Computed values

According to DFT-PBEsol, PbGe(BO3)2 (No. 148) has a formation enthalpy of -2.0 eV per atom.
At the DFT-r2SCAN level, Pt2Ga2Pb (No. 194) shows a net magnetization of 0.0 μB/atom.
According to DFT-PBE, LaZrAs (No. 129) has a formation enthalpy of -1.0 eV per atom.
At the DFT-r2SCAN level, a (001)-oriented surface of Ca2Sc3CO4 (No. 139) shows an E_surf of 0.5 J m-2.
According to DFT-r2SCAN, SmNiPdP2 (I-4m2) has a volume of 16 Å³/atom.
According to DFT-r2SCAN, LaNi4Sn2 (No. 136) has a volume of 17 Å³/atom.
According to r2SCAN+rVV10, a (100)-oriented surface of BiRhTe (No. 198) has a VBM depth below vacuum of 4.7 eV.
According to r2SCAN+rVV10, SrAlSiH (No. 156) has a formation enthalpy of -0.5 eV per atom.
According to our DFT code (PBEsol), InSe: monolayer InSe with 3 S added and 1 Se removed, structure 0241e6 has a net change in energy since the start of 0.00 eV.
According to RPBE, a (010)-oriented surface of TiMoRu2As2 (No. 11) (remark: on (010), nearest to Mo and Ti) has a ΔE‡(N2* dissociation, RPBE) of 0.91 eV.
According to DFT-r2SCAN, MgZr (No. 164) has a formation enthalpy of 0.0 eV per atom.
At the r2SCAN+rVV10 level, Mg3Ga2S6 (No. 146) shows a net magnetization of 0.0 μB/atom.
According to DFT-r2SCAN, the (100) surface of Hf2Ga3 (Fdd2) has a vacuum work function of 4.0 eV.
At the PET-MAD (on structures that it relaxed, not DFT) level, a (10-10)-oriented surface of LaNi4Cu (No. 187) shows a dissociative adsorption barrier of gas-phase N2 (MLIP, on MLIP-relaxed structures) of 0.33 eV and an activation energy for N2* dissociation (ML potential energies and geometries) of 2.00 eV.
According to the study of a defect (r2SCAN+rVV10, against HSE06's band edges), In substituting for Sn in KSn2Cl5 (No. 140) has a ΔE_f of the defect at midgap under optimal growth conditions for its formation of 0.52 eV.
According to our DFT code (r2SCAN), AlGaAs2 grown cation-first on GaAs that is strained by −1% (remark: positive if it keeps its carrier in the second material) has a VBO of 0.253 eV and a ΔE_c of 0.203 eV.
At the DFT-HSE06 level, Pb2Ti7SnO20 (Cmm2) shows a computed E_g^dir of 2.52 eV.
At the r2SCAN+rVV10, against HSE06's band edges level, Sb on Te's site in Li2SiTe3 (Cmc21) shows a donor depth below E_c of 1.77 eV, a dopant acceptor ionisation energy (E_a − E_v) of 0.96 eV and a deepest defect level measured from the nearest band edge of 0.96 eV.
According to r2SCAN+rVV10, La4Pb (I4/m) has a computed bandgap of 0.0 eV.
At the DFT-r2SCAN level, LiZn2GaO4 (Pmn21) shows a crystal density of 5.00 g/cm3, an energy above the convex hull of competing phases of 1 meV atom⁻¹ and an E_coh of 4.27 eV per atom.
At the band alignment in G0W0 (on r2SCAN's bands) level, a (010)-oriented surface of LiGaO2 (No. 33) shows a quasiparticle ionisation energy (IE) from G_0W_0 of 8.85 eV and a depth of the G0W0 conduction band minimum below the vacuum level at the most stable surface of 2.63 eV.
At the RPBE level, a (10-11)-oriented surface of CaRu6SiP3 (No. 187) shows a RPBE molecular adsorption energy of N2 of -0.58 eV.
According to r2SCAN+rVV10, CsPd2TlGe2 (No. 99) has a net magnetization of 0.0 μB/atom.
As measured, KBrO3 (R3m) has a density of 3.27 g/cm³. At the DFT-r2SCAN level, KBrO3 (R3m) shows a crystal density of 3.28 g/cm3, an energy above the convex hull of competing phases of 145 meV atom⁻¹ and an E_coh of 2.81 eV per atom.
At the DFT-r2SCAN level, Rh2Ir2Pt (No. 12) shows a formation enthalpy of 0.0 eV per atom.
At the DFT-r2SCAN level, a (101)-oriented surface of PdS2 (No. 58) shows an E_surf of 0.2 J m-2.
At the optB86b-vdW level, PbTaF9 (No. 15) shows a volume of 15 Å³/atom.
At the DFT-r2SCAN level, SrIr2Si2 (I4/mmm) shows a crystal density of 9.84 g/cm3, an energy above the convex hull of competing phases of -124 meV atom⁻¹, an E_coh of 6.03 eV per atom and a N(E_F) of 0.24 per eV per atom.
At the DFT-PBE level, SrIr2B2 (No. 139) shows a crystal density of 9.93 g/cm3, an E_coh of 6.29 eV per atom and a N(E_F) of 0.16 per eV per atom.
According to DFT-r2SCAN, Ag10CdSb (No. 12) has a volume of 18 Å³/atom.
According to PET-MAD, the (001) surface of TiTa3B4 (Amm2) has an E_TS for H2O dissociation (relaxed and evaluated with an ML potential) of -0.58 eV, an adsorption energy of intact H2O from a machine-learned potential, with geometries optimized by the same potential of -0.94 eV and a MLIP energy of adjacent coadsorbed H2O fragments (MLIP-relaxed structures) of -2.57 eV.
At the VASP (HSE06, coarse mesh) level, GaIn3As4 at −2% strain shows a radiative coefficient B of 0.881 10⁻¹⁰ cm³/s, a base-10 logarithm of the direct electron Auger coefficient of -28.54 cm⁶/s and a min(E_X, E_L) − E_Γ of 0.533 eV.